| Formula | Space group | Functional | Remark | Maximum on-site magnetic moment [μ_B] | μ$_{0M}$ [T] | Absolute DOS spin polarization at E$_F$ [%] | Energy gain of the FM state over the most stable alternative spin configuration [meV per magnetic atom] |
|---|---|---|---|---|---|---|---|
| trigonal bismuth rhenium oxide (Bi$_2$Re$_3$O$_{12}$) | P$\bar{3}$m1 | r²SCAN | the magnetic order is undecided | 0.43 | 0.12 | 100 | 3 |